Computed values

compound	symmetry	system	method	remark	result
CLaZn	C2/m	Au_Zn, on 1 of 8 sublattice sites	vdW-DF-C09	-	density of states within about 0.4 eV of the Fermi level 0.690 states/eV per atom
K2PbSe4Sn2	C2/m	-	r²SCAN	doubtful	hole mass (harmonic mean over directions) 0.318 m_e
Au3Ag2In2	P-1	-	PET-MAD-S 1.6 (machine-learned potential)	without LO-TO splitting	top optical phonon 132 cm-1
NiRhScY	F-43m	Ti_Sc, on 1 of 8 sublattice sites	r²SCAN	-	lattice constant a 6.578 Å; mean distance from the doped site to its 8 nearest neighbours 2.729 Å; change in volume per atom -0.682 %
PdSe	P42/m	Ga_Pd (site 2 of 3), on 1 of 16 sublattice sites	PBEsol	-	lattice constant a 6.747 Å; lattice constant c 6.898 Å; mean distance from the doped site to its 4 nearest neighbours 2.600 Å; change in volume per atom 0.796 %
ordered InAs0.25Sb0.75	Pm	neutral V_Sb (site 3 of 3), 32-atom cell, μi = μi(pure element)	PET-OMat-S (machine-learned potential)	-	defect formation energy 1.81 eV
Ba3Au	R-3m	-	HSE06	doubtful: it includes the strain energy of another functional's geometry	energy of formation -0.35 eV/atom
V6Ga2C	I4/mmm	(101) surface, 4.4 Å film	SG4	-	work function 4.10 eV